Computed values

| Formula | Case | Method | Remark | Result |
|---|---|---|---|---|
| hydroxylated anatase TiO2(001) slab with 4.7 terminally bound OH per nm² of surface | N atom (in C12H30N3Ti; bonded to 2 C and Ti; one of 3 alike) of the adsorbed product of the step O-H* + Ti(NEt2)4 → O-Ti(NEt2)3* + HNEt2, surface coverage 0.78 nm⁻² | PBEsol ΔSCF on r2SCAN+rVV10 geometries | not checked against measurements; the real surface's full reconstruction is left out; the product may have lower forms | core-level N 1s binding-energy shift (relative to N bonded to 2 C and Ti in gaseous Ti(NEt2)4) 0.19 eV |
| Si3N4 on the polar faces of GaN | N atom (bonded to 4 Ga at 1.93 to 1.97 Å; 3.2 Å from the defect's centre; 5.9 Å into the GaN from the interface at the N face (000-1) of GaN) at an N vacancy (charge -1; 6.0 Å into the GaN from the interface at the N face (000-1) of GaN) in a stack | PBEsol ΔSCF on HSE06 geometries | atoms' shifts narrowly missed their lab check; one small model of the interface | core-level N 1s binding-energy shift (relative to the mean line inside the GaN without the defect) -0.52 eV; initial-state part of the N 1s shift (relative to the mean line inside the GaN without the defect) -0.42 eV; final-state (screening) part of the N 1s shift (relative to the mean line inside the GaN without the defect) -0.10 eV |
| α-cristobalite SiO2(101) slab with single (Q3) silanols at a coverage of 4.9 nm⁻² | N atom (in C2H6NSb; bonded to 2 C and Sb) of the adsorbed product of the step O-Sb(NMe2)2* + H → O-Sb(NMe2)* + HNMe2 (earlier: Sb(NMe2)3 binds at O-H and loses NMe2 as HNMe2), surface coverage 0.61 nm⁻² | PBEsol ΔSCF on r2SCAN+rVV10 geometries | not checked against measurements; the product may have lower forms; less sure, as electrons probably drifted into a level that the hole pulls down | core-level N 1s binding-energy shift (relative to N bonded to 2 C and Sb in gaseous Sb(NMe2)3) 0.39 eV |
| Si3N4 on the polar faces of Al0.25Ga0.75N | N atom (bonded to 4 Ga at 1.93 to 1.97 Å; 2.3 Å from the defect's centre; 3.8 Å into the Al0.25Ga0.75N from the interface at the metal face (0001) of Al0.25Ga0.75N) at interstitial H (charge -1; 5.1 Å into the Al0.25Ga0.75N from the interface at the metal face (0001) of Al0.25Ga0.75N) in a stack | HSE06 ΔSCF | atoms' shifts narrowly missed their lab check; one small model of the interface | core-level N 1s binding-energy shift (relative to the same atom without the defect) -0.59 eV |